HSE06+SOC predicts that electrons as charge carriers in InTi2C (space group P63/mmc) has a Seebeck coefficient S at T = 600 K and doping concentration 1e+18 cm⁻³ of 12 uV/K, a Seebeck coefficient S at T = 600 K and doping concentration 1e+19 cm⁻³ of 12 uV/K, a Seebeck coefficient S at T = 600 K and doping concentration 1e+20 cm⁻³ of 12 uV/K and a Seebeck coefficient S at T = 600 K and doping concentration 1e+21 cm⁻³ of 11 uV/K.
HSE06+SOC gives electrons as charge carriers in GaNaH3BP2O10 (space group C2/c) a Seebeck coefficient S at T = 600 K and doping concentration 1e+18 cm⁻³ of -497 uV/K, a Seebeck coefficient S at T = 600 K and doping concentration 1e+19 cm⁻³ of -302 uV/K and a Seebeck coefficient S at T = 600 K and doping concentration 1e+20 cm⁻³ of -127 uV/K.
r²SCAN+SOC predicts that hole transport in BaSb2B2O7 (space group R32) has a Seebeck coefficient S at T = 600 K and doping concentration 1e+18 cm⁻³ of 613 uV/K, a Seebeck coefficient S at T = 600 K and doping concentration 1e+19 cm⁻³ of 415 uV/K, a Seebeck coefficient S at T = 600 K and doping concentration 1e+20 cm⁻³ of 224 uV/K and a Seebeck coefficient S at T = 600 K and doping concentration 1e+21 cm⁻³ of 68 uV/K.
HSE06+SOC gives hole transport in ThB2O5 (space group C2/c) a Seebeck coefficient S at T = 600 K and doping concentration 1e+18 cm⁻³ of 761 uV/K, a Seebeck coefficient S at T = 600 K and doping concentration 1e+19 cm⁻³ of 563 uV/K, a Seebeck coefficient S at T = 600 K and doping concentration 1e+20 cm⁻³ of 366 uV/K and a Seebeck coefficient S at T = 600 K and doping concentration 1e+21 cm⁻³ of 173 uV/K.
HSE06+SOC gives electrons as charge carriers in yavapaiite-type BaGeP2O8 (space group C2/m) a Seebeck coefficient S at T = 600 K and doping concentration 1e+18 cm⁻³ of -542 uV/K, a Seebeck coefficient S at T = 600 K and doping concentration 1e+19 cm⁻³ of -346 uV/K, a Seebeck coefficient S at T = 600 K and doping concentration 1e+20 cm⁻³ of -176 uV/K and a Seebeck coefficient S at T = 600 K and doping concentration 1e+21 cm⁻³ of -88 uV/K.
r²SCAN+SOC predicts that electrons in Ba3P2S8 (space group P-3m1) has a Seebeck coefficient S at T = 600 K and doping concentration 1e+18 cm⁻³ of -515 uV/K, a Seebeck coefficient S at T = 600 K and doping concentration 1e+19 cm⁻³ of -320 uV/K, a Seebeck coefficient S at T = 600 K and doping concentration 1e+20 cm⁻³ of -149 uV/K and a Seebeck coefficient S at T = 600 K and doping concentration 1e+21 cm⁻³ of -41 uV/K.
HSE06+SOC predicts that electrons as charge carriers in SnBaGe3O9 (space group P-6c2) has a Seebeck coefficient S at T = 600 K and doping concentration 1e+18 cm⁻³ of -461 uV/K, a Seebeck coefficient S at T = 600 K and doping concentration 1e+19 cm⁻³ of -266 uV/K and a Seebeck coefficient S at T = 600 K and doping concentration 1e+20 cm⁻³ of -101 uV/K.
r²SCAN+SOC predicts that holes in Ba3Ga2Ge4O14 (space group P321) (remark: The holes are so heavy that they may hop rather than move in bands, which the calculation assumes) has a Seebeck coefficient S at T = 600 K and doping concentration 1e+18 cm⁻³ of 809 uV/K, a Seebeck coefficient S at T = 600 K and doping concentration 1e+19 cm⁻³ of 611 uV/K, a Seebeck coefficient S at T = 600 K and doping concentration 1e+20 cm⁻³ of 412 uV/K and a Seebeck coefficient S at T = 600 K and doping concentration 1e+21 cm⁻³ of 215 uV/K.
r²SCAN+SOC gives electrons as charge carriers in Nb3AgO8 (space group Ibam) a Seebeck coefficient S at T = 600 K and doping concentration 1e+18 cm⁻³ of -687 uV/K, a Seebeck coefficient S at T = 600 K and doping concentration 1e+19 cm⁻³ of -489 uV/K, a Seebeck coefficient S at T = 600 K and doping concentration 1e+20 cm⁻³ of -292 uV/K and a Seebeck coefficient S at T = 600 K and doping concentration 1e+21 cm⁻³ of -109 uV/K.
HSE06+SOC gives electrons as charge carriers in Ti2Ca2BaH14 (space group I4/mmm) a Seebeck coefficient S at T = 600 K and doping concentration 1e+18 cm⁻³ of -572 uV/K, a Seebeck coefficient S at T = 600 K and doping concentration 1e+19 cm⁻³ of -375 uV/K, a Seebeck coefficient S at T = 600 K and doping concentration 1e+20 cm⁻³ of -188 uV/K and a Seebeck coefficient S at T = 600 K and doping concentration 1e+21 cm⁻³ of -56 uV/K.
HSE gives electrons as charge carriers in Bi2DyO4Cl (space group P4/mmm) a Seebeck coefficient S at T = 600 K and doping concentration 1e+18 cm⁻³ of -426 uV/K, a Seebeck coefficient S at T = 600 K and doping concentration 1e+19 cm⁻³ of -234 uV/K and a Seebeck coefficient S at T = 600 K and doping concentration 1e+20 cm⁻³ of -82 uV/K.
HSE06+SOC predicts that hole transport in TiMgN2 (space group Pnma) has a Seebeck coefficient S at T = 600 K and doping concentration 1e+18 cm⁻³ of 487 uV/K, a Seebeck coefficient S at T = 600 K and doping concentration 1e+19 cm⁻³ of 292 uV/K and a Seebeck coefficient S at T = 600 K and doping concentration 1e+20 cm⁻³ of 120 uV/K.